Simulation summary

## Al3Ga3NP3As2 [Pm]
DFT (LDA) results
remark: doubtful: it includes the strain energy of another functional's geometry
ΔH_mix relative to Ga6NP3As2 (Pm) and Al6NP3As2 (Pm): 11.05 meV per atom